First-principles data

r2SCAN meta-GGA gives orthorhombic GaO₂Rb (Pbca) a static relative permittivity of 8.6.